Computed values

GFN1-xTB (tight binding) gives orthorhombic In3P2As (Imm2) a lowest zone-center optical phonon frequency (negative if imaginary) of 39.72 cm-1. MACE-MPA-0+D3(BJ) (machine-learned potential) gives rhombohedral BaSrZr2O6 (R3m) a lowest zone-center optical phonon frequency (negative if imaginary) of -144.0 cm-1. PBE+D3 gives InN (+3% biaxial strain in the (0001) plane, other dimensions held) a lowest zone-center optical phonon frequency (negative if imaginary) of 80.73 cm-1. MACE-MPA-0 (machine-learned potential) gives trigonal YCu2GaO4 (P-3m1) a lowest zone-center optical phonon frequency (negative if imaginary) of 39.38 cm-1. PET-MAD-S 1.6 (machine-learned potential) predicts that orthorhombic AsNbSe4 (Cmmm) has a lowest zone-center optical phonon frequency (negative if imaginary) of -133.0 cm-1. MACE-MPA-0 (machine-learned potential) gives tetragonal TiRuIrAl (P4mm) (+1.2% biaxial strain in the (110) plane) a lowest zone-center optical phonon frequency (negative if imaginary) of 120.5 cm-1. MACE-MPA-0 (machine-learned potential) gives hexagonal SnSiO4 (P6_3) a lowest zone-center optical phonon frequency (negative if imaginary) of -66.23 cm-1. GGA-PBEsol predicts that monoclinic CsGeBrI2 (Cm) has a lowest zone-center optical phonon frequency (negative if imaginary) of 19.19 cm-1. MACE-MPA-0 (machine-learned potential) predicts that In4P2AsSb (P-4m2) (at 2 GPa) has a lowest zone-center optical phonon frequency (negative if imaginary) of 44.39 cm-1. PET-OMAD-S+D3(BJ) (machine-learned potential) gives monoclinic YGa2AlN4 (Pm) a lowest zone-center optical phonon frequency (negative if imaginary) of 112.9 cm-1. DFT-LDA predicts that AgGaTe2 (I-42d) has a lowest zone-center optical phonon frequency (negative if imaginary) of 26.93 cm-1. GGA-PBE gives orthorhombic SnGe2SiO8 (Pmmm) (-0.75% biaxial strain in the (001) plane) a lowest zone-center optical phonon frequency (negative if imaginary) of 102.4 cm-1, a mean electronic dielectric constant ε∞ of 4.288 and a long-wavelength refractive index n∞ averaged over polarisation directions of 2.071. MACE-MPA-0 (machine-learned potential) predicts that Mg3Sb2P4 (P-43m) (+3.6% biaxial strain in the (001) plane) has a lowest zone-center optical phonon frequency (negative if imaginary) of 87.60 cm-1. GGA-PBEsol gives rhombohedral Al2PAs (R-3m) a lowest zone-center optical phonon frequency (negative if imaginary) of 138.6 cm-1. PET-OMAD-S (machine-learned potential) predicts that orthorhombic Mg4SSe2Te (Amm2) has a lowest zone-center optical phonon frequency (negative if imaginary) of 35.55 cm-1. r²SCAN+rVV10 gives tungstenite (WS2) (P6_3/mmc) a lowest zone-center optical phonon frequency (negative if imaginary) of 25.20 cm-1. PBE+D3(BJ) predicts that trigonal Ag2CuBr3 (P-3m1) has a lowest zone-center optical phonon frequency (negative if imaginary) of 39.09 cm-1. SevenNet-l3i5 (machine-learned potential) gives tetragonal Nb2Se5 (I4/mmm) a lowest zone-center optical phonon frequency (negative if imaginary) of -61.07 cm-1. GGA-PBE predicts that RuNiSi2 (P21) has a lowest zone-center optical phonon frequency (negative if imaginary) of 132.1 cm-1. MACE-MPA-0 (machine-learned potential) gives Bi2ScAlO6 (P4/mmm) a lowest zone-center optical phonon frequency (negative if imaginary) of -272.0 cm-1. SevenNet-0 (machine-learned potential) predicts that trigonal Mg2SnSe3 (P-3m1) has a lowest zone-center optical phonon frequency (negative if imaginary) of 37.34 cm-1. DFT-LDA predicts that hexagonal ZnSiN2 (P-6m2) has a lowest zone-center optical phonon frequency (negative if imaginary) of -234.6 cm-1. PET-OMat-S+D3(BJ) (machine-learned potential) gives rhombohedral ZnSnS3 (R-3) a lowest zone-center optical phonon frequency (negative if imaginary) of 64.24 cm-1. SevenNet-l3i5 (machine-learned potential) gives tetragonal Hf3NbS8 (I-42m) a lowest zone-center optical phonon frequency (negative if imaginary) of 17.79 cm-1.